Computed values

Q: What does PBEsol give for Co4Sb4Te3S (P1)?
A: The excess enthalpy over a mechanical mixture of P21/c CoSbS and P21/c CoSbTe is 43.44 meV per atom.